First-principles data

Compound & Space group & Method & Average frequency weighted by the Ag partial VDOS [cm^-1] & Average frequency weighted by the Sb partial VDOS [cm^-1] & Average frequency weighted by the Te partial VDOS [cm^-1] & Average frequency weighted by the Se partial VDOS [cm^-1] \\
\hline
AgSb$_2$TeSe$_3$ & R$\bar{3}$m, No. 166 & r2SCAN+rVV10 & 85 & 94 & 85 & 118 \\